Computed values

1. a single Ru adatom on Cu(111) with Al in a quarter of its top layer: RPBE (remark: the same calculation in r2SCAN+rVV10 missed its lab check on metal adatoms; functionals disagree on its spin; the added element's arrangement is assumed) adsorption energy from the free atom (negative if bound) -3.267 eV
2. Ru monomer on a monolayer of Ta strained pseudomorphically to W(110): DFT (PBEsol) (remark: the same calculation in r2SCAN+rVV10 missed its lab check on metal adatoms; the added element's arrangement is assumed) adsorption energy from the free atom (negative if bound) -7.471 eV
3. single Co atom adsorbed on Ru(0001) with 1/4 of the top-layer Ru atoms replaced by Co: RPBE (remark: the same calculation in r2SCAN+rVV10 missed its lab check on metal adatoms; the added element's arrangement is assumed) adsorption energy from the free atom (negative if bound) -3.569 eV
4. single Cu adatom on the Ta(110) surface whose outermost layer is one-quarter Sn: r²SCAN+rVV10 (remark: this method missed its lab check on metal adatoms; the added element's arrangement is assumed) adsorption energy from the free atom (negative if bound) -3.713 eV
5. B_1 on Mo(110): r²SCAN+rVV10 (remark: not checked against measurements) adsorption energy from the free atom (negative if bound) -6.334 eV
6. Ru_1 on Ir(111): r²SCAN+rVV10 (remark: this method missed its lab check on metal adatoms; functionals disagree on its spin) adsorption energy from the free atom (negative if bound) -4.949 eV